Calculated properties

Compound  Space group  Case  Theory  Remark  top zone-centre optical mode [cm-1]
Nb-Ag compound NbAg₅  P4/mmm  -  HSE06  without LO-TO splitting  178
Pt3RhCu2Al6  I4mm  -1% biaxial strain in the (001) plane  r²SCAN  without LO-TO splitting  343
CrAs₂ (chromium arsenide)  C2/m  uniaxially strained by +4.5% along [001], zero transverse strain  PET-OMat-S (machine-learned potential)  without LO-TO splitting  315
Ga₂Se₃ (gallium selenide)  Pnma  keeping the Sb₂Se₃ lattice  rVV10  without LO-TO splitting  293